Calculated properties

NbO(PO4) in P-1, (001)-oriented surface / r2SCAN meta-GGA / surface energy: 0.39 J m⁻²
NaBaBO3 in C2/m, (101)-oriented surface / r2SCAN meta-GGA / surface energy: 0.67 J m⁻²